* diamond cubic Si (Fd-3m), interstitial C next to interstitial N, net spin 1 μB at charge 0 and 0 μB at charge -1: r2SCAN (remark: such energies were too low in their lab check) vertical PL energy, conduction band electron captured by the defect at q = 0 0.09 eV, vertical photoionization energy for electron emission from charge state -1 0.23 eV, vertical PL energy, valence band hole captured by the defect at q = -1 0.54 eV, vertical photoionisation energy for hole release from charge state 0 0.68 eV
* θ-Al₂O₃ (No. 12), F_O–N_O, charge -1, spin 1/2, on the O site with 3 Al at a mean 1.83 Å and the O site with 4 Al at a mean 1.93 Å, about C1 symmetry, nucleus: Al with 3 O at 1.77 to 1.80 Å and 1 F at 1.82 Å, with the most spin: r2SCAN on HSE06 geometries (remark: this charge is never the stable one) quadrupole coupling constant C_Q(²⁷Al) 8.70 MHz, spin density integrated over the atom's Voronoi cell 0.268 electrons
* initially adsorbate-free Al(111) slab with Cl added at an areal density of 10.9 nm⁻², recoil ejection of AlCl from the surface, kick along the outward normal to the group fragment of 1 Al and 1 Cl as a whole with ligands that it shared with its neighbours, which has 7 Al-Al and 1 Cl-Al bonds to the surface and whose Al lies 5.66 Å below the highest atom, 0.83 nm² cell at 0 K: r2SCAN molecular dynamics (remark: not checked against measurements) outward kinetic energy left to the fragment of 1 Al and 1 Cl once it has escaped (estimated after a recoil of 3.125 eV) 0.27 eV, outward kinetic energy left to the fragment of 1 Al and 1 Cl once it has escaped (estimated after a recoil of 3.27 eV) 0.43 eV, outward kinetic energy left to the fragment of 1 Al and 1 Cl once it has escaped (estimated after a recoil of 3.829 eV) 0.82 eV
* nitrogen on the germanium site near the GeO₂/germanium(001) interface, 4.0 Å from interface 1 on the Ge side: HSE06 (remark: one site in one model; this method missed its lab check) ε(0/-1) − E_VBM, Ge 0.03 eV
* gas-phase oxidative addition of HF to Ru(CO)₃ to form RuHF(CO)₃: transition-state theory with Eckart tunneling on ωB97M-V//ωB97X-D3(BJ) (remark: this method missed its lab check on rates; overstated, as the saddle lies below the reactants; may be far slower at low pressure) log10 of the ratio of reaction rate to collision rate at 100 °C in the high-pressure limit -2.2, log10 of the ratio of reaction rate to collision rate at 200 °C in the high-pressure limit -2.6, log10 of the ratio of reaction rate to collision rate at 300 °C in the high-pressure limit -2.9, log10 of the ratio of reaction rate to collision rate at 400 °C in the high-pressure limit -3.0
* MgZnO2 (Pmc21), interstitial Ag, an ordered alloy, in the growth that favours it most, with chemical potentials relative to the elements of 0 eV for Ag: r2SCAN with HSE06 band edges (remark: a lower state may be missing; not checked against measurements) charge-state +1 formation energy (E_F at the VB maximum) 1.28 eV, charge-state -1 formation energy (E_F at the VB maximum) 9.53 eV, formation energy (E_F = E_g/2) 3.21 eV
* bare wurtzite ZnO(10-10), reaction H2 → H* + H* (dissociative adsorption), lateral cell size 1.34 nm²: RPBE//r2SCAN+rVV10 (remark: not checked against measurements) energy change on reactant adsorption (adsorbed minus separated) 0.03 eV, ΔE from isolated reactants to the product in its lowest-energy configuration found -0.45 eV
* amorphous In-Ga-Zn oxide (In:Ga:Zn = 1:3:6), O atom (of a hydroxyl; neighbours Zn at 2.02 Å (which has 4 O), Zn at 2.08 Å (4 O), In at 2.46 Å (5 O); H at 0.989 Å; 0.99 Å from the defect) at interstitial H (charge +1; as a hydroxyl; nearest metals Zn at 2.2 Å, Zn at 2.4 Å, Ga at 2.4 Å, In at 2.7 Å and Zn at 2.8 Å), 1 eV broadening, energy scale calibrated to ZnO's measured peak: LAK with a full core hole on r2SCAN geometries (remark: not checked against measurements; a learned potential made the glass) X-ray absorption cross-section σ at O K-edge peak 1 of 3 1.01 Mb, maximum cross-section σ_max of O K-edge absorption peak 2 of 3 1.14 Mb, σ_peak (O K-edge XAS, peak 3 of 3) 0.41 Mb
* alpha-quartz SiO₂ (No. 154), Irᵢ center, charge 0, spin 1/2, about C1 symmetry, nucleus: Si with 4 O at 1.61 to 1.63 Å, 2.67 Å from the atom with the most spin: DD-PBE0 on HSE06 geometries (remark: the isotropic part lacks core polarization) isotropic part of the ²⁹Si hyperfine tensor -3.30 MHz, ²⁹Si dipolar hyperfine coupling T (A∥ = a_iso + 2T) -0.63 MHz
* cristobalite-like GeSe₂ (No. 122), Nᵢ center, at the chemical-potential limit giving the lowest formation energy, Δμ(N) = -1.03 eV (elemental reference): r2SCAN+rVV10 with HSE06 band edges (remark: a lower state may be missing; not checked against measurements) charge-state +2 formation energy (E_F at the VB maximum) 2.60 eV, charge-state +1 formation energy (E_F at the VB maximum) 2.44 eV, charge-state 0 formation energy (E_F at the VB maximum) 3.28 eV, charge-state -1 formation energy (E_F at the VB maximum) 4.62 eV, formation energy (E_F = E_g/2) 3.28 eV
* amorphous In-Ga oxide (In:Ga = 2:1), O atom (bonded to 3 In and 1 Ga; 2.60 Å from the defect) at an O vacancy holding one H (charge +1; as H on metal; the missing O was bonded to 4 In; nearest metals In at 2.0 Å, In at 2.3 Å, In at 2.4 Å, In at 2.5 Å and In at 3.3 Å): r2SCAN (remark: not checked against measurements; a learned potential made the glass; includes a lasting rearrangement of the glass; without the cell's charged background, about 0.2 eV higher per unit of positive charge; with the core hole its sign may differ) ΔE_B(O 1s, initial state) with respect to the pristine-film O average 0.14 eV, initial-state ΔBE(O 1s) vs. the same atom without the defect 0.28 eV
* zinc blende AlN co-doped with 25% Mg and 25% Ge on the cation sites, zero external stress, random alloy modelled by one Al₂₄Mg₁₂Ge₁₂N₄₈ SQS: r2SCAN+rVV10 effective coordination number of Al 3.9, mean bond length around Al 1.890 Å, effective coordination number of Ge 3.9, mean bond length around Ge 1.876 Å, effective coordination number of Mg 3.9, mean bond length around Mg 2.035 Å
* C (No. 194), graphite-like structure, under pure shear stress on (101̄0) along [1̄21̄0]: r2SCAN+rVV10 (remark: past the first instability in r2SCAN+rVV10) E_strain at shear strain γ = 21% 528.4 meV per atom, E_strain at shear strain γ = 24.5% 707.0 meV per atom, E_strain at shear strain γ = 25.4% 754.0 meV per atom, E_strain at shear strain γ = 26.2% 801.7 meV per atom, E_strain at shear strain γ = 28% 901.5 meV per atom, E_strain at shear strain γ = 31.5% 1105.5 meV per atom
* a bilayer of α-In2Se3-type In2S3 (fourfold side up) on α-In2Se3-type In2S3 (fourfold side down) sliding from AbBcA BaCcB to AbBcA CbAaC stacking, at +2% biaxial strain, sites lettered from the bottom, anions in capitals: LDA (remark: not checked against measurements) shear domain wall energy (Frenkel-Kontorova model) 0.807 eV/nm, tensile domain wall energy γ_DW from the Frenkel-Kontorova model 1.437 eV/nm, width of a tensile domain wall in the Frenkel–Kontorova model 5.32 nm
* amorphous InGaZnO4 with 6.9 OH per nm², band of the torsion of OH bonded to Si (mixed with the bend of OH bonded to two Zn; bend of OH bonded to Ga and In; one mode per cell) at the reacting site after the step O-SiH3* + H2O → O-SiH2(OH)* + H2 (earlier: SiH3(NiPr2) binds at O-H and loses NiPr2 as HNiPr2), 1.2 nm² cell: r2SCAN+rVV10 (remark: not checked against measurements; one small patch, and a learned potential made the glass; the product may have lower forms) surface-normal component of the infrared intensity per cell 24 km/mol
* the aqueous cleavage of the Ti-O bond of Ti(OH)3-OTi(OH)3 (a cluster model of TiO2) by HCl, 3 further explicit waters, etchant at 1 mol/L, its parts already together, a path on which the metal first binds the new group: ωB97M-V/C-PCM//B3LYP-D4 (remark: this method missed its lab check; the metal has fewer neighbors than in many solids, so may react far more easily than its film; the metal may hold too few waters; ωB97M-V's barriers on metals are below measured ones; forms with a further bridge, which can be much lower, were left out) ΔG‡ at 25 °C (maximum rise in G from the reactants or any prior minimum) 43.7 kJ/mol, log₁₀(k_TST/s⁻¹) per bond (25 °C, [preassociated etchant] = 1 M) 5.1